Simulation summary

Formula & System & Functional & Remark & Result \\
\hline
hydroxylated h-La$_2$O$_3$(0001) with 10.0 OH nm⁻² & reaction [C4H9S]* + HfCl4 → Cl* + [C4H9S]HfCl3 at a full inhibitor layer of butanethiol (bound by BuSH + OH* → C4H9S* + H2O; 5.8 per nm²), in-plane cell area 1.20 nm², pressure of the gas 10 Pa & transition-state theory on ωB97M-V//r2SCAN+rVV10 & not checked against measurements; a higher saddle may lie on the way; from a constrained structure, not a true saddle; other bonds change too; the slab has a lower form; the surface has many forms, and lower ones may exist; with estimated vibrations & base-10 logarithm of the per-site net rate in s⁻¹ at 150 °C, assuming no competing reactions -22.3; base-10 logarithm of the per-site net rate in s⁻¹ at 250 °C, assuming no competing reactions -18.5; base-10 logarithm of the per-site net rate in s⁻¹ at 350 °C, assuming no competing reactions -15.9 \\
bare tungsten(110) & reaction Hf(NMe2)4 → C8H23HfN4* + H* (by C-H scission; Hf(NMe2)4 = tetrakis(dimethylamido)hafnium) at a full inhibitor layer of benzoic acid (bound by PhCOOH → C7H5O2* + ½ H2; 2.0 per nm²), less one molecule per cell,, cell footprint 1.48 nm² & r2SCAN+rVV10 & not checked against measurements & E$_{TS}$ − E(separated reactants) -1.98 eV; E$_a$ from the adsorbed state 0.31 eV; E$_{TS}$(inhibited) − E$_{TS}$(uninhibited), each at its best site 1.63 eV; reaction energy from the separated reactants to the adsorbed products -2.46 eV \\
a-Ta$_2$O$_5$ slab with 4.7 surface OH per nm² & reaction C2H5O* + H2O → EtOH + OH* at a full inhibitor layer of ethanol (bound by EtOH + OH* → C2H5O* + H2O; 4.7 per nm²), in-plane cell area 1.27 nm², pressure of the gas 10 Pa & transition-state theory on r2SCAN+rVV10 & this method missed its lab check on layers' densities and losses; one patch of a glass that a learned potential made; the slab has a lower form & common logarithm of k$_{des}$ in s⁻¹ for the volatile product at 250 °C 12.5; decadic logarithm of the reaction probability per incident molecule at 250 °C -3.6 \\
a-Al$_2$O$_3$ slab with 7.2 surface OH per nm² & reaction C4H7O2* + H2 → nPrCOOH + H* at a full inhibitor layer of butanoic acid (bound by nPrCOOH + OH* → C4H7O2* + H2O; 4.5 per nm²), in-plane cell area 1.11 nm², pressure of the gas 10 Pa & transition-state theory on rev-vdW-DF2//r2SCAN+rVV10 & r2SCAN+rVV10 missed its lab check on layers' densities and losses; a higher saddle may lie on the way; one patch of a glass that a learned potential made; the loss may only thin the layer; the reference surface relaxed to a lower form; the slab has a lower form & base-10 logarithm of the per-site net rate in s⁻¹ at 150 °C, assuming no competing reactions -19.8; base-10 logarithm of the per-site net rate in s⁻¹ at 250 °C, assuming no competing reactions -15.5; base-10 logarithm of the per-site net rate in s⁻¹ at 350 °C, assuming no competing reactions -12.6; base-10 logarithm of the per-site net rate in s⁻¹ at 450 °C, assuming no competing reactions -10.4 \\
amorphous SiO2 with 4.1 OH per nm² & reaction O-H* + MoO2Cl2 → O-MoO2Cl* + HCl at a full inhibitor layer of octylphosphonic acid (bound by OctPO3H2 + OH* → PC8H18O3* + H2O; 4.1 per nm²), less one molecule per cell,, 1.45 nm² cell & ωB97M-V//r2SCAN+rVV10 & not checked against measurements; one patch of a glass that a learned potential made; the reference layer relaxed to a lower form; the slab has a lower form; the top may be a constrained point on the way into the layer & E$_{TS}$ − E(separated reactants) -0.19 eV \\
bare C54-TiSi$_2$(001) slab & reaction [C2H5O]* + Hf(NMe2)4 → NMe2* + [C2H5O]Hf(NMe2)3 (Hf(NMe2)4 = tetrakis(dimethylamido)hafnium) at a full inhibitor layer of ethanol (bound by EtOH → C2H5O* + H*; 5.1 per nm²), less one molecule per cell,, cell footprint 1.57 nm² & rev-vdW-DF2//r2SCAN+rVV10 & not checked against measurements; a lower path may exist; from a constrained structure, not a true saddle; the slab has a lower form & E$_{TS}$ − E(separated reactants) 1.20 eV; E$_a$ from the adsorbed state 1.92 eV \\
bare cobalt(0001) & reaction Ru(PhEt)(Et-chd) → Ru(PhEt)* + Et-chd* (Ru(PhEt)(Et-chd) = (1-ethyl-1,4-cyclohexadiene)(ethylbenzene)ruthenium), cell footprint 1.47 nm² & optB88-vdW//r2SCAN+rVV10 & r2SCAN+rVV10 missed its lab check on barriers; from a constrained structure, not a true saddle & E$_{TS}$ − E(separated reactants) -1.00 eV \\
AlN(0001), with NH2 on three in four of the top Al atoms and NH3 on the rest, carrying the product of N-H* + MoCp2H2 → N-MoH2(C5H5)* + CpH & H2 adsorbed, in-plane cell area 1.00 nm², pressure of the gas 10 Pa & transition-state theory on optB88-vdW//r2SCAN+rVV10 & not checked against measurements; the polar slab has an unscreened field; the precursor's own reaction is doubtful & log10 of the fractional coverage of physisorbed or chemisorbed intact molecules in equilibrium with the gas at 250 °C, not counting reactions -7.6 \\
bare ruthenium(0001) & reaction CH3S* + H2O → MeSH + OH* at a full inhibitor layer of methanethiol (bound by MeSH → CH3S* + ½ H2; 6.3 per nm²), cell footprint 1.57 nm² & r2SCAN+rVV10 & this method missed its lab check on layers' densities and losses; a higher saddle may lie on the way & E$_a$ from the adsorbed state 1.13 eV; E$_{TS}$ − E(separated reactants) 0.50 eV \\
amorphous HfO2 with 6.7 F per nm² & reaction F* + Hf(NMe2)4 → NMe2* + HfF(NMe2)3 (Hf(NMe2)4 = tetrakis(dimethylamido)hafnium), 1.19 nm² cell, gas at 10 Pa & transition-state theory on rev-vdW-DF2//r2SCAN+rVV10 & this method missed its lab check on sticking probabilities; crowded by its periodic images; one patch of a glass that a learned potential made; the slab has a lower form & Arrhenius E$_a$ of the reaction from the adsorbed state at 250 °C 0.55 eV; log k (base 10, k in s⁻¹) for the surface reaction from the adsorbed state at 250 °C 7.2; log10 of the back-reaction rate constant in s⁻¹ at 250 °C 9.6; log10 of the forward turnover frequency in s⁻¹ at 250 °C, neglecting the reverse reaction 4.1 \\
bare molybdenum(110) & reaction C2F3O* + H2 → C2HF3O + H* at a full inhibitor layer of CF3COOH (bound by CF3COOH → C2OF3* + O* + ½ H2; 3.9 per nm²), cell footprint 1.54 nm² & RPBE//r2SCAN+rVV10 & r2SCAN+rVV10 missed its lab check on layers' densities and losses & reaction energy from the separated reactants to the adsorbed products -0.22 eV; ΔE$_{rxn}$ (separated reactants → separated products) 0.06 eV; E$_{des}$ of the gaseous product 0.29 eV \\
hydrogen-passivated Si$_{0.5}$Ge$_{0.5}$(100)-(2×1) surface with a single H on every dimer atom & reaction Ge-H* + SiH3Cl → Ge-SiH3* + HCl, cell footprint 1.22 nm² & optB88-vdW//r2SCAN+rVV10 & r2SCAN+rVV10 missed its lab check on barriers; one random arrangement of the alloy & E$_a$ from the adsorbed state 1.58 eV; E$_{TS}$ − E(separated reactants) 1.23 eV \\
amorphous Si$_3$N$_4$ with surface densities of 4.3 NH$_2$ and 4.3 NH per nm² & reaction N-[C6H12BO2]* + Hf(NMe2)4 → N-Hf(NMe2)3* + [C6H12BO2]NMe2 (Hf(NMe2)4 = tetrakis(dimethylamido)hafnium) at a full inhibitor layer of pinacolborane (bound by HBpin + H* → BC6H12O2* + H2; 1.7 per nm²), less one molecule per cell,, cell footprint 1.16 nm² & r2SCAN+rVV10 & one patch of a glass that a learned potential made; the slab has a lower form & shorter of the two B-N distances involved in the reaction at the transition state 1.49 angstrom; longer active B-N distance in the transition state 2.58 angstrom; shorter of the two Hf-N distances involved in the reaction at the transition state 2.40 angstrom; longer active Hf-N distance in the transition state 2.58 angstrom \\
bare TiN(100) slab & reaction [C4H9S]* + InMe3 → Me* + [C4H9S]InMe2 (InMe3 = trimethylindium) at a full inhibitor layer of butanethiol (bound by BuSH → C4H9S* + ½ H2; 5.6 per nm²), less one molecule per cell,, in-plane cell area 1.78 nm², pressure of the gas 10 Pa & transition-state theory on r2SCAN+rVV10 & not checked against measurements; from a constrained structure, not a true saddle; the products lie above the transition state; the reference layer relaxed to a lower form; the top may be a constrained point on the way into the layer; with estimated vibrations & decadic logarithm of the reaction probability per incident molecule at 250 °C -10.2 \\
model native oxide of W: a-WO$_3$, 4.1 OH nm⁻² & reaction Mo(PhEt)2 → C16H19Mo* + H* (by C-H scission; Mo(PhEt)2 = bis(ethylbenzene)molybdenum), in-plane cell area 1.46 nm², pressure of the gas 10 Pa & transition-state theory on rev-vdW-DF2//r2SCAN+rVV10 & this method missed its lab check on sticking probabilities; a by-product's leaving isn't counted; a lower path may exist; a structure isn't fully relaxed; an electron probably moves on adsorption; an upper limit; one patch of a glass that a learned potential made; the adsorbed molecule is an ion; with estimated vibrations & base-10 logarithm of the per-site net rate in s⁻¹ at 150 °C, assuming no competing reactions -28.8; base-10 logarithm of the per-site net rate in s⁻¹ at 250 °C, assuming no competing reactions -22.6; base-10 logarithm of the per-site net rate in s⁻¹ at 350 °C, assuming no competing reactions -19.5; base-10 logarithm of the per-site net rate in s⁻¹ at 450 °C, assuming no competing reactions -17.2 \\
non-crystalline RuO$_2$ skin on Ru(0001) carrying 3.8 OH groups per nm² (native oxide of ruthenium, modelled) & reaction O-H* + Ru(acac)3 → O-Ru(acac)2* + Hacac (Ru(acac)3 = tris(acetylacetonato)ruthenium), cell footprint 1.57 nm² & RPBE//r2SCAN+rVV10 & not checked against measurements; its electronic state is in doubt; one patch of a glass that a learned potential made & reaction energy from the separated reactants to the adsorbed products 1.41 eV; ΔE$_{rxn}$ (separated reactants → separated products) 1.16 eV; reaction energy including product desorption, relative to the separated reactants, with the surface annealed 0.25 eV; E$_{des}$ of the gaseous product -0.26 eV \\
bare Cu(111) & reaction HfCl4 → HfCl3* + Cl* at a full inhibitor layer of p-toluidine (bound by toluidine → C7H8N* + ½ H2; 4.0 per nm²), 1.48 nm² cell, gas at 10 Pa & transition-state theory on optB88-vdW//r2SCAN+rVV10 & not checked against measurements; from a constrained structure, not a true saddle; the inhibitors move aside, over an unknown barrier; the product can fall back, so it assumes a further step that takes 1 s; the top may be a constrained point on the way into the layer; with estimated vibrations & base-10 logarithm of the per-site net rate in s⁻¹ at 150 °C, assuming no competing reactions -10.8; base-10 logarithm of the per-site net rate in s⁻¹ at 250 °C, assuming no competing reactions -11.1; base-10 logarithm of the per-site net rate in s⁻¹ at 350 °C, assuming no competing reactions -11.2 \\
Cu$_2$O(100) with a bridging OH density of 5.6 nm⁻², as a model of the native oxide on Cu & reaction O-H* + HfCl4 → O-HfCl3* + HCl at a full inhibitor layer of 3-hexyne (bound by hexyne + H* → C6H11*; 2.8 per nm²), cell footprint 1.43 nm² & r2SCAN+rVV10 & an unconfirmed saddle & Bader net atomic charge of the reacting O at the saddle point -1.22 e; Bader net atomic charge of the reacting H at the saddle point 0.46 e; Bader net atomic charge of the reacting Hf at the saddle point 2.55 e; Bader net atomic charge of the reacting Cl at the saddle point -0.50 e \\
4H-SiC(0001) with 1 ML of H (one atop each surface Si) & reaction Si-H* + HfCp(NMe2)3 → Si-Hf(C5H5)(NMe2)2* + HNMe2 (HfCp(NMe2)3 = (cyclopentadienyl)tris(dimethylamido)hafnium), in-plane cell area 0.98 nm², pressure of the gas 10 Pa & transition-state theory on optB88-vdW//r2SCAN+rVV10 & r2SCAN+rVV10 missed its lab check on sticking probabilities; from a constrained structure, not a true saddle; on the hexagonally stacked one of this polytype's two terraces; with estimated vibrations & Arrhenius E$_a$ of the reaction from the adsorbed state at 250 °C 1.80 eV; log k (base 10, k in s⁻¹) for the surface reaction from the adsorbed state at 250 °C -6.8; decadic logarithm of the reaction probability per incident molecule at 250 °C -18.4 \\
amorphous MoO3 with 4.1 OH per nm² (a model of molybdenum's native oxide) & reaction C6H11* + H2O → C6H12O + H* at a full inhibitor layer of 3-hexyne (bound by hexyne + H* → C6H11*; 2.7 per nm²), 1.46 nm² cell, gas at 10 Pa & transition-state theory on rev-vdW-DF2//r2SCAN+rVV10 & r2SCAN+rVV10 missed its lab check on layers' densities and losses; a higher saddle may lie on the way; an unconfirmed saddle; one patch of a glass that a learned potential made; the loss may only thin the layer; with estimated vibrations & base-10 logarithm of the per-site net rate in s⁻¹ at 150 °C, assuming no competing reactions -11.5; base-10 logarithm of the per-site net rate in s⁻¹ at 250 °C, assuming no competing reactions -9.1; base-10 logarithm of the per-site net rate in s⁻¹ at 350 °C, assuming no competing reactions -7.5; base-10 logarithm of the per-site net rate in s⁻¹ at 450 °C, assuming no competing reactions -6.2 \\
hydroxylated monoclinic ZrO2(-111), with 4.5 bridging OH per nm², carrying the product of O-H* + MoO2(acac)2 → O-MoO2(acac)* + Hacac & reaction MoO2(acac)* + H2 → MoHO(OH)(acac)*, in-plane cell area 1.33 nm², pressure of the gas 10 Pa & transition-state theory on ωB97M-V//r2SCAN+rVV10 & not checked against measurements; with estimated vibrations & log k (base 10, k in s⁻¹) for the surface reaction from the adsorbed state at 250 °C -4.0 \\